Task: estimate the EAM (force field) result for fcc elemental ruthenium.
Answer: G_VRH 208.9 GPa, E_VRH 516.4 GPa, second-order elastic constant C11 559.3 GPa, second-order elastic constant C12 209.7 GPa, second-order elastic constant C44 235.3 GPa and Poisson's ratio (Hill) 0.236
Measurements on Ru (P63/mmc) find a shear modulus of 170 GPa (296 K). Measurements on Ru (hcp, P63/mmc) find a Young's modulus of 413.8 GPa and a Poisson's ratio of 0.251.

Q: What does GGA-PBEsol give for Rb2LaInTe4 (P2/m)?
A: The G_VRH is 12.40 GPa, the E_VRH is 32.28 GPa, the Poisson's ratio (Hill) is 0.302, the longitudinal acoustic velocity (polycrystalline average) is 2.907 km s⁻¹, the shear sound speed (polycrystalline) is 1.550 km s⁻¹ and the Debye temperature from elastic constants is 153.9 K.

Task: estimate the PET-OMat-S (machine-learned potential) result for Co3AgSn3 (Cm).
Answer: G_VRH 32.59 GPa, E_VRH 87.95 GPa, Poisson's ratio (Hill) 0.349, longitudinal acoustic velocity (polycrystalline average) 4.018 km s⁻¹, shear sound speed (polycrystalline) 1.934 km s⁻¹ and Debye temperature from elastic constants 249.6 K

Task: estimate the MACE-MPA-0 (machine-learned potential) result for Ba4IrS6 (R-3c).
Answer: G_VRH 20.18 GPa, E_VRH 50.97 GPa, second-order elastic constant C11 60.24 GPa, second-order elastic constant C12 21.71 GPa, second-order elastic constant C13 19.80 GPa and second-order elastic constant C33 81.05 GPa

Task: estimate the SevenNet-l3i5 (machine-learned potential) result for SrCuO2 (P4/mmm) (fixed SrAgO2 cell).
Answer: G_VRH 36.77 GPa, E_VRH 88.84 GPa, second-order elastic constant C11 96.33 GPa, second-order elastic constant C12 61.26 GPa, second-order elastic constant C13 7.35 GPa and second-order elastic constant C33 115.2 GPa

Task: estimate the PET-OMat-S (machine-learned potential) result for InAgS (R-3m).
Answer: G_VRH 8.75 GPa, E_VRH 24.08 GPa, second-order elastic constant C11 38.01 GPa, second-order elastic constant C12 28.89 GPa, second-order elastic constant C13 17.82 GPa and second-order elastic constant C33 98.20 GPa

Q: What does PET-OMat-S (machine-learned potential) give for La12Ga3Al (P4/mmm)?
A: The G_VRH is 16.68 GPa, the E_VRH is 43.51 GPa, the second-order elastic constant C11 is 49.75 GPa, the second-order elastic constant C12 is 30.83 GPa, the second-order elastic constant C13 is 30.56 GPa and the second-order elastic constant C33 is 49.77 GPa.

Q: What does vdW-DF-cx give for Bi2CF2 (P-3m1)?
A: The G_VRH is 32.31 GPa, the E_VRH is 84.79 GPa, the second-order elastic constant C11 is 138.0 GPa, the second-order elastic constant C12 is 80.52 GPa, the second-order elastic constant C13 is 53.95 GPa and the second-order elastic constant C33 is 75.25 GPa.

Task: estimate the PET-MAD-S 1.6 (machine-learned potential) result for RbCaClBr2 (Cmcm).
Answer: G_VRH 12.15 GPa, E_VRH 30.66 GPa, Poisson's ratio (Hill) 0.262, longitudinal acoustic velocity (polycrystalline average) 3.388 km s⁻¹, shear sound speed (polycrystalline) 1.924 km s⁻¹ and Debye temperature from elastic constants 199.6 K

Q: What does GGA-PBEsol give for FrCsNaSb (P-3m1)?
A: The G_VRH is 6.87 GPa, the E_VRH is 17.10 GPa, the second-order elastic constant C11 is 24.15 GPa, the second-order elastic constant C12 is 8.53 GPa and the second-order elastic constant C13 is 7.63 GPa.

Task: estimate the MACE-MPA-0 (machine-learned potential) result for TiTa4 (Fmmm).
Answer: G_VRH 27.25 GPa, E_VRH 77.48 GPa, Poisson's ratio (Hill) 0.422, longitudinal acoustic velocity (polycrystalline average) 3.762 km s⁻¹, shear sound speed (polycrystalline) 1.383 km s⁻¹ and Debye temperature from elastic constants 178.4 K

Task: estimate the EAM (force field) result for TaW6Al (R-3m).
Answer: G_VRH 110.9 GPa, E_VRH 289.1 GPa, second-order elastic constant C11 398.4 GPa, second-order elastic constant C12 171.8 GPa, second-order elastic constant C13 164.8 GPa and second-order elastic constant C33 409.1 GPa

Task: estimate the Stillinger-Weber (force field) result for Cd3ZnTe2Se2 (Cm) (P1 ordering, 50% unlike pairs).
Answer: G_VRH 25.45 GPa, E_VRH 65.63 GPa, maximum zone-centre phonon frequency ω_max of the modelled cell 291.0 cm⁻¹, energy relative to the ordered C2 structure 3.430 meV atom⁻¹, Poisson's ratio (Hill) 0.289 and longitudinal acoustic velocity (polycrystalline average) 3.855 km s⁻¹

Q: What does PET-OMAD-S (machine-learned potential) give for BaZnIn (P-6m2)?
A: The G_VRH is 15.24 GPa, the E_VRH is 39.03 GPa, the relative energy E_rel (reference: C2/m structure) is 39.61 meV atom⁻¹, the Poisson's ratio (Hill) is 0.280, the longitudinal acoustic velocity (polycrystalline average) is 2.913 km s⁻¹ and the shear sound speed (polycrystalline) is 1.609 km s⁻¹.

Task: estimate the PET-MAD-S 1.6 (machine-learned potential) result for In3Ga2As2Sb3 (C2).
Answer: G_VRH 25.91 GPa, E_VRH 66.14 GPa, Poisson's ratio (Hill) 0.276, empirical Vickers hardness estimate 3.912 GPa, longitudinal acoustic velocity (polycrystalline average) 3.879 km s⁻¹ and shear sound speed (polycrystalline) 2.156 km s⁻¹

Task: estimate the MACE-MPA-0 (machine-learned potential) result for ZrNbZn6 (Amm2).
Answer: G_VRH 75.85 GPa, E_VRH 193.3 GPa, maximum zone-centre phonon frequency ω_max of the modelled cell 220.5 cm⁻¹, energy relative to the ordered P4/mmm structure 0.216 meV atom⁻¹, Poisson's ratio (Hill) 0.274 and longitudinal acoustic velocity (polycrystalline average) 5.718 km s⁻¹